Simulation summary

the (100) WFr2OCl5 surface in I4mm (14.3 Å slab) was studied in r²SCAN, where its E_surf equals 0.11 J/m^2.
Within optB88-vdW, an I substitutional on Se (I_Se) (site 4 of 4) in Ga5In3Te4Se4 in Pm (1 in every 8 substituted) (remark: doubtful: it includes the strain energy of another functional's geometry) is found to have a substitutional energy of 0.41 eV.
CdCu2SiS4 in I-42m was studied in SCAN+rVV10 (remark: doubtful: it includes the strain energy of another functional's geometry), where its ΔH_f equals -0.66 eV atom⁻¹.
stannite Cu2ZnGeSe4 in I-42m was studied in MN15, where its theoretical gap between the highest occupied and lowest unoccupied levels equals 2.401 eV.